First-principles data

Compound	Symmetry	Method	E$_f$ [eV per atom]
La2Ti2O7	P21	LAK	-3.65